DFT results

[mBJ] ordered Cs1.5K0.5AgSb (Pm, no. 6) (remark: doubtful): electron effective mass = 0.56 m_e
[PBE+D3(BJ)] AlBAs2 (P-6m2, no. 187): density of states within about 0.2 eV of the Fermi level = 0.071 states/eV per atom
[DFT (LDA)] Nb3VSe8 (P3m1, no. 156): magnetic moment = 0.06 μB/atom
[DFT-PBE] CaCdPI (Pmm2, no. 25), under 1 GPa: lattice constant a = 4.496 Å, lattice constant b = 4.719 Å, lattice constant c = 6.776 Å, density = 3.585 g/cm³, mean distance to the nearest neighbour = 2.694 Å, mean distance from the P site to its 4 nearest neighbours = 2.610 Å
[DFT-PBEsol] Fe5Ni3 (C2), -1.5% uniaxial strain along [010]: density of states within about 0.2 eV of the Fermi level = 0.851 states/eV per atom, spin polarisation near the Fermi level = -31.15 %, largest spin moment on one atom = 2.535 μB, energy relative to the unstrained cell = 1.260 meV/atom, uniaxial stress, positive in tension = -2.348 GPa
[DFT-PBE] EuTe (Fm-3m, no. 225), -1% uniaxial strain parallel to [111]: mean Fermi velocity = 1.662 10⁵ m/s, largest spin moment on one atom = 6.792 μB [experiment: unstrained EuTe (NaCl type, Fm-3m): ordered moment 6.94 μB (for Eu, extrapolated to 0 K)]
[PET-OMAD-S (machine-learned potential)] ordered Mg0.25Cd0.25Zn0.5O (Pm, no. 6), +2.4% uniaxial strain parallel to [010]: energy relative to the unstrained cell = 2.067 meV/atom, uniaxial stress, positive in tension = 2.126 GPa
[DFT-PBEsol] Cu3In (Pm-3m, no. 221), fixed Ag3In cell (remark: without LO-TO splitting): highest zone-center phonon = 98 cm-1
[DFT-PBE] ordered PbS0.5Se0.5, 2D sheet, in-plane uniaxial ε = +1%, ⊥ shortest lattice translation: energy relative to the unstrained cell = 0.339 meV/atom, uniaxial stress, positive in tension = 0.227 N/m
[DFT-PBEsol] MoSSe, 2D sheet, both in-plane lattice constants changed by +2% (remark: without LO-TO splitting): highest zone-center phonon = 433 cm-1
[DFT-PBE] B2 NiMn (Pm-3m, no. 221), -1% isotropic strain within the (001) plane: magnetic moment = 2.20 μB/atom
[SevenNet-l3i5 (machine-learned potential)] InAlGe (P63/mmc, no. 194), under 6 GPa: volume = 19.0 Å³/atom